DFT results

- wurtzite ZnO [P63mc], Ag on Zn's site next to interstitial Li, charge +1, spin 1/2, about Cs symmetry, nucleus: Zn with 4 O at 1.95 to 1.99 Å, 2.97 Å from the atom with the most spin, mean of 2 alike: HSE06 (remark: the isotropic part lacks core polarization) ⁶⁷Zn Fermi contact parameter a -6.82 MHz, ⁶⁷Zn anisotropic hyperfine constant b (A∥ = a + 2b) -0.81 MHz